Simulation summary

[DFT (PBEsol)] Si(001)-2×1 without spectator adsorbates, band of the bend of SnH bonded to three Si (2 modes per cell) at the reacting site before the step H* + H* → H2(g) (at the two atoms of one dimer (Si-H and Sn-H)), computational cell 2.4 nm² in area: intensity-weighted mean harmonic frequency = 441 cm⁻¹
[rev-vdW-DF2] α-cristobalite SiO2(101) with 4.9 single silanols per nm², band of the Si-O stretch of O bonded to Hf and Si (mixed with the Hf-O stretch of O bonded to Hf and Si; one mode per cell) at the reacting site after the step O-Hf(OMe)3* + H2S → O-Hf(OMe)2(SH)* + MeOH (earlier: Hf(OMe)4 monomer binds at O-H and loses OMe as MeOH), 1.6 nm² cell (remark: such values missed their lab check in r2SCAN+rVV10; the product may have lower forms): harmonic vibrational frequency = 1018 cm⁻¹
[r2SCAN meta-GGA] wurtzite GaN, sulfur-on-nitrogen substitution, charge +1, C3v symmetry, local vibrational mode: the 2nd highest of 2, 2-fold degenerate, in a phonon gap (remark: its lab check passed, but had no case like this): harmonic frequency = 404 cm⁻¹, harmonic frequency with ³⁴S substituted for the defect's ³²S = 395 cm⁻¹
[DFT (PBEsol)] hydroxylated monoclinic HfO₂(-111) with terminal and bridging OH densities of 2.3 and 2.3 nm⁻² respectively, band of the antisymmetric Hf-O stretch of O bonded to two Hf (mixed with the antisymmetric Hf-O stretch of O bonded to three Hf; one mode per cell) at the reacting site after the step O-H* + O-Hf(OH)3* → (O)2Hf(OH)2* + H2O (earlier: HfCl4 binds at O-H and loses Cl as HCl, then H2O replaces the grafted group's Cl with OH, releasing HCl (three times)), computational cell 1.3 nm² in area (remark: such values missed their lab check in r2SCAN+rVV10; the product may have lower forms; less sure, as it couples to atoms that were held): harmonic vibrational frequency = 701 cm⁻¹